Relaxed structures from a DFT study of Sb on P's site in Ga3AlP4 (P-43m)

They can include metastable forms and reference structures, such as a clean host or a free molecule. Learned potentials proposed many of the starting structures, and made any amorphous part.

A periodic cell (6 Al, 18 Ga, 23 P and 1 Sb atoms, charge +2, atomic moments summing to 1.1 μB), relaxed in HSE06:
48
Lattice="-5.4595 -5.4595 5.4595 -5.4595 5.4595 5.4595 -5.4595 0 -10.9189" pbc="T T T"
P -6.849 -1.38 -9.527
P -6.88 1.358 -6.776
Ga -7.994 -2.601 -5.642
Al -5.449 0.03 -5.457
Ga -8.222 2.721 -5.426
Sb -9.578 -4.069 -4.072
P -6.8 -1.348 -4.076
P -9.555 1.348 -4.097
Ga -2.744 -0.019 -2.758
Ga -10.881 2.721 -2.767
Ga -8.194 0.007 -2.727
Ga -5.428 2.7 -2.718
Ga -11.09 -2.606 -2.586
P -4.086 -1.354 -1.363
P -12.23 1.345 -1.412
P -6.819 1.361 -1.373
P -9.575 4.086 -1.35
P -6.792 -4.062 -1.337
P -9.543 -1.341 -1.338
Ga -8.188 -2.72 0.014
Al -10.893 0.024 0.021
Al -5.46 -0.003 -0.008
Ga -8.166 2.708 0.011
P -12.232 -1.405 1.341
P -4.097 1.358 1.345
P -9.54 -4.093 1.356
P -6.825 -1.348 1.358
P -9.544 1.376 1.378
P -6.817 4.096 1.361
Ga -5.469 -2.718 2.701
Ga -8.189 -0.002 2.729
Ga -2.742 0.028 2.716
Ga -10.882 2.738 2.734
Ga -5.471 2.697 2.7
Ga -13.438 -0.173 2.883
P -6.854 -4.06 4.063
P -9.556 -1.358 4.091
P -4.12 -1.353 4.083
P -6.822 1.365 4.094
P -4.072 4.067 4.058
Al -5.638 5.282 5.258
Ga -8.202 2.711 5.441
Ga -8.214 -2.721 5.459
Al -10.898 -0.012 5.474
Al -5.471 0.007 5.467
P -6.868 -1.333 6.814
P -9.569 1.384 6.823
Ga -8.212 0.03 8.169

A periodic cell (6 Al, 18 Ga, 23 P and 1 Sb atoms, charge +4, atomic moments summing to 1.1 μB), relaxed in HSE06:
48
Lattice="-5.4595 -5.4595 5.4595 -5.4595 5.4595 5.4595 -5.4595 0 -10.9189" pbc="T T T"
P -6.862 1.344 -6.814
Ga -7.938 -2.469 -5.712
Al -10.907 0.026 -5.434
Al -5.448 0.039 -5.442
Ga -8.145 2.693 -5.358
P -6.796 -1.34 -4.069
P -9.544 1.358 -4.085
Ga -2.825 0.01 -2.762
Ga -10.836 2.777 -2.782
Ga -8.176 0.029 -2.731
Ga -5.399 2.686 -2.652
Ga -11.199 -2.44 -2.445
P -9.499 -1.356 -1.355
P -4.12 -1.346 -1.353
P -12.178 1.378 -1.4
P -6.832 1.371 -1.353
P -6.791 -4.05 -1.334
P -9.571 4.099 -1.333
P -14.86 -1.093 -1.085
Ga -8.18 -2.731 0.037
Al -10.84 0.032 0.03
Al -5.493 -0.001 0.005
Ga -8.194 2.702 0.015
Sb -14.692 0.747 0.755
P -9.571 -4.067 1.348
P -12.169 -1.404 1.368
P -6.835 -1.352 1.378
P -9.524 1.375 1.404
P -4.125 1.399 1.371
P -6.87 4.146 1.361
P -1.485 -1.419 1.451
Ga -5.716 2.572 2.579
Ga -5.484 -2.718 2.711
Ga -8.194 -0.017 2.747
Ga -2.808 0.054 2.729
Ga -10.889 2.729 2.726
Ga -13.371 -0.238 2.986
P -6.942 -4.018 4.037
P -9.561 -1.343 4.119
P -4.148 -1.343 4.084
P -6.865 1.363 4.166
Al -6.047 5.119 5.118
Ga -8.249 -2.698 5.482
Al -10.912 0.001 5.476
Ga -8.295 2.702 5.471
P -6.856 -1.334 6.809
P -9.606 1.365 6.855
Ga -8.158 0.111 8.156

A periodic cell (6 Al, 18 Ga, 23 P and 1 Sb atoms, charge +1, atomic moments summing to 0.6 μB), relaxed in DD-RSH-CAM:
48
Lattice="-5.4595 -5.4595 5.4595 -5.4595 5.4595 5.4595 -5.4595 0 -10.9189" pbc="T T T"
P -6.818 1.36 -6.79
Ga -8.126 -2.603 -5.534
Al -5.406 0.031 -5.451
Ga -8.211 2.659 -5.444
Sb -9.603 -4.092 -4.096
P -6.763 -1.327 -4.11
P -9.57 1.347 -4.089
Ga -8.153 0.003 -2.764
Ga -2.729 -0.086 -2.744
Ga -10.914 2.731 -2.742
Ga -11.042 -2.596 -2.617
P -6.79 1.34 -1.384
P -12.267 1.403 -1.361
P -6.83 -4.052 -1.337
P -4.083 -1.398 -1.346
P -9.562 -1.28 -1.348
P -9.561 4.046 -1.316
Ga -8.202 -2.64 0.003
Al -10.937 0.036 0.018
Al -5.415 0.005 -0.017
Ga -8.189 2.623 0.004
P -12.272 -1.391 1.339
P -6.78 -1.345 1.343
P -4.079 1.401 1.317
P -6.826 4.053 1.329
P -9.501 -4.083 1.364
P -9.56 1.326 1.401
Ga -10.907 -2.74 2.714
Ga -5.457 -2.721 2.728
Ga -8.18 -0.075 2.719
Ga -2.723 0.083 2.698
Ga -10.907 2.73 2.727
Ga -5.45 2.722 2.709
Ga -13.53 -0.147 2.882
P -4.094 -1.301 4.047
P -6.843 -4.077 4.09
P -9.581 -1.353 4.09
P -6.811 1.331 4.061
Al -5.591 5.27 5.329
Al -5.45 0.008 5.445
Ga -8.185 -2.64 5.463
Al -10.938 -0.012 5.463
Ga -8.19 2.63 5.45
P -6.846 -1.275 6.829
P -9.605 1.355 6.818
P -6.881 4.05 6.824
Ga -8.2 0.09 8.195
P -9.519 -1.394 9.52

A periodic cell (6 Al, 18 Ga, 23 P and 1 Sb atoms), relaxed in DD-RSH-CAM:
48
Lattice="-5.4595 -5.4595 5.4595 -5.4595 5.4595 5.4595 -5.4595 0 -10.9189" pbc="T T T"
P -6.858 1.392 -6.769
Ga -8.141 -2.611 -5.517
Al -5.417 0.037 -5.478
Ga -8.257 2.743 -5.411
Sb -9.577 -4.118 -4.062
P -6.757 -1.331 -4.12
P -9.575 1.349 -4.088
Ga -2.727 -0.069 -2.757
Ga -8.141 0.004 -2.774
Ga -10.918 2.734 -2.739
Ga -11.033 -2.607 -2.617
P -4.08 -1.402 -1.362
P -9.552 -1.286 -1.354
P -6.789 1.337 -1.382
P -12.267 1.397 -1.353
P -6.798 -4.075 -1.318
P -9.549 4.032 -1.31
Ga -8.19 -2.657 -0.007
Al -10.93 0.024 0.018
Al -5.415 -0.004 -0.026
Ga -8.191 2.622 0.01
P -9.516 -4.092 1.345
P -6.781 -1.351 1.342
P -4.083 1.393 1.313
P -6.824 4.049 1.327
P -12.263 -1.384 1.364
P -9.558 1.318 1.398
Ga -10.903 -2.745 2.709
Ga -5.459 -2.732 2.727
Ga -8.18 -0.073 2.723
Ga -2.716 0.083 2.698
Ga -10.913 2.721 2.724
Ga -5.453 2.719 2.709
Ga -13.544 -0.116 2.881
P -4.088 -1.311 4.042
P -6.864 -4.096 4.056
P -9.575 -1.362 4.089
P -6.812 1.328 4.068
Al -5.575 5.357 5.349
Ga -8.174 -2.667 5.444
Al -5.449 -0.001 5.442
Al -10.928 -0.011 5.467
Ga -8.194 2.639 5.454
P -6.848 -1.291 6.828
P -9.591 1.348 6.821
P -6.868 4.059 6.809
Ga -8.199 0.088 8.2
P -9.556 -1.372 9.515

A periodic cell (6 Al, 18 Ga, 23 P and 1 Sb atoms, charge +2, atomic moments summing to 1.2 μB), relaxed in DD-RSH-CAM:
48
Lattice="-5.4595 -5.4595 5.4595 -5.4595 5.4595 5.4595 -5.4595 0 -10.9189" pbc="T T T"
P -6.869 1.4 -6.755
Ga -7.967 -2.586 -5.676
Al -10.908 0.008 -5.455
Al -5.432 0.055 -5.462
Ga -8.267 2.736 -5.39
Sb -9.585 -4.05 -4.117
P -6.78 -1.347 -4.108
P -9.56 1.33 -4.069
P -4.073 1.351 -4.072
Ga -10.896 2.739 -2.76
Ga -8.19 -0.064 -2.731
Ga -2.736 -0.099 -2.75
Ga -5.452 2.72 -2.733
Ga -11.058 -2.596 -2.611
P -12.207 1.344 -1.398
P -6.81 1.324 -1.4
P -6.817 -4.052 -1.329
P -4.085 -1.397 -1.341
P -9.563 -1.34 -1.312
P -9.58 4.073 -1.326
Ga -8.216 -2.716 0.035
Al -10.903 0.015 0.044
Al -5.435 0 -0.018
Ga -8.177 2.626 -0.001
P -6.794 -1.36 1.339
P -4.093 1.39 1.323
P -6.814 4.066 1.322
P -12.272 -1.374 1.36
P -1.402 -1.374 1.378
P -9.553 1.343 1.397
Ga -5.462 -2.721 2.724
Ga -8.171 -0.061 2.715
Ga -2.717 0.102 2.709
Ga -10.904 2.731 2.727
Ga -5.458 2.722 2.709
Ga -13.511 -0.129 2.891
P -6.867 -4.066 4.065
P -9.572 -1.351 4.086
P -4.096 -1.329 4.067
P -6.796 1.333 4.074
Al -5.624 5.302 5.268
Ga -8.187 2.634 5.444
Ga -8.198 -2.659 5.46
Al -10.917 -0.006 5.458
P -6.858 -1.29 6.825
P -9.594 1.371 6.825
Ga -8.202 0.089 8.182
P -9.531 -1.366 9.517

A periodic cell (6 Al, 18 Ga, 23 P and 1 Sb atoms, charge +4, atomic moments summing to 1.2 μB), relaxed in DD-RSH-CAM with forces of up to 0.12 eV/Å left:
48
Lattice="-5.4595 -5.4595 5.4595 -5.4595 5.4595 5.4595 -5.4595 0 -10.9189" pbc="T T T"
P -6.813 1.331 -6.814
Ga -7.971 -2.525 -5.668
Al -10.889 0.028 -5.439
Al -5.435 0.006 -5.436
Ga -8.168 2.646 -5.416
P -6.807 -1.331 -4.065
P -9.562 1.371 -4.084
Ga -2.894 0.008 -2.769
Ga -10.877 2.764 -2.758
Ga -13.633 0.118 -2.738
Ga -8.169 0.09 -2.726
Ga -11.157 -2.461 -2.468
P -9.462 -1.355 -1.365
P -12.174 1.357 -1.375
P -4.129 -1.353 -1.321
P -6.789 1.374 -1.347
P -9.562 4.078 -1.33
P -14.87 -1.067 -1.052
Ga -8.164 -2.794 0.004
Al -10.814 0.013 0.02
Al -5.462 0.02 0.04
Ga -8.182 2.652 0.017
Sb -14.766 0.775 0.778
P -9.601 -4.054 1.336
P -12.184 -1.419 1.297
P -6.818 -1.374 1.354
P -9.532 1.359 1.411
P -4.101 1.454 1.384
P -6.882 4.151 1.38
P -1.473 -1.396 1.454
Ga -5.696 2.603 2.635
Ga -5.463 -2.718 2.723
Ga -8.194 -0.074 2.732
Ga -2.767 0.101 2.727
Ga -10.908 2.73 2.731
Ga -10.897 -2.727 2.775
Ga -13.419 -0.245 2.884
P -6.964 -4.003 4.025
P -9.581 -1.33 4.124
P -4.122 -1.326 4.083
P -12.255 1.355 4.091
P -6.866 1.339 4.173
Al -6.06 5.157 5.12
Ga -8.213 -2.628 5.482
Al -10.928 -0.004 5.487
Ga -8.274 2.695 5.498
P -6.83 -1.299 6.826
P -9.608 1.356 6.855

A periodic cell (6 Al, 18 Ga and 24 P atoms), relaxed in DD-RSH-CAM with forces of up to 0.16 eV/Å left:
48
Lattice="-5.4595 -5.4595 5.4595 -5.4595 5.4595 5.4595 -5.4595 0 -10.9189" pbc="T T T"
P -6.818 -1.318 -9.545
P -6.795 1.359 -6.814
Al -10.902 -5.446 -5.456
Al -5.458 -0.027 -5.459
Ga -8.198 2.67 -5.464
Ga -8.197 -2.638 -5.447
P -9.534 -4.088 -4.094
P -12.285 -1.319 -4.069
P -6.829 -1.323 -4.063
P -9.59 1.359 -4.098
P -4.122 1.362 -4.107
Ga -10.915 -2.723 -2.732
Ga -8.214 0.053 -2.702
Ga -2.725 0.084 -2.725
Ga -10.935 2.734 -2.727
Ga -5.465 2.729 -2.728
P -9.55 -1.369 -1.351
P -4.104 -1.326 -1.386
P -12.294 1.401 -1.33
P -6.812 1.363 -1.348
P -9.558 4.061 -1.342
Ga -8.184 -2.801 -0.015
Al -10.941 -0.017 -0.008
Al -5.461 -0.006 0.005
Ga -8.201 2.665 0.026
P -12.29 -1.398 1.342
P -6.823 -1.392 1.341
P -4.103 1.397 1.333
P -9.578 1.316 1.377
P -6.849 4.108 1.375
Ga -5.455 -2.725 2.733
Ga -13.65 -0.065 2.724
Ga -8.189 -0.065 2.728
Ga -2.73 0.087 2.72
Ga -10.921 2.728 2.726
Ga -5.467 2.734 2.725
P -6.813 -4.062 4.131
P -9.587 -1.353 4.104
P -4.104 -1.31 4.077
P -12.279 1.326 4.071
P -6.85 1.374 4.092
Al -5.49 0.014 5.447
Ga -8.188 -2.645 5.467
Al -10.937 0.002 5.477
Ga -8.187 2.815 5.452
P -9.56 1.395 6.798
Ga -8.202 0.079 8.202
P -9.555 -1.364 9.552
